{"compound": "MnHfN₂", "space_group": "Pna2₁, #33", "method": "HSE06", "maximum on-site magnetic moment [Bohr magnetons]": 4.00, "magnetization [T]": 0.00, "energy of the lowest non-ferromagnetic order relative to the ferromagnetic state [meV per magnetic atom]": -118}
{"compound": "Sc2V2O7", "space_group": "Fd-3m", "method": "r2SCAN+U", "maximum on-site magnetic moment [Bohr magnetons]": 0.82, "magnetization [T]": 0.20, "energy of the lowest non-ferromagnetic order relative to the ferromagnetic state [meV per magnetic atom]": 5}
{"compound": "Na2NiGa6Al20O41", "space_group": "Cm", "method": "r2SCAN", "maximum on-site magnetic moment [Bohr magnetons]": 1.62, "magnetization [T]": 0.00, "energy of the lowest non-ferromagnetic order relative to the ferromagnetic state [meV per magnetic atom]": -3}
{"compound": "Cs₂H", "space_group": "P4₂/mnm, #136", "method": "r2SCAN", "maximum on-site magnetic moment [Bohr magnetons]": 0.05, "magnetization [T]": 0.06, "absolute spin polarisation at the Fermi level [%]": 15}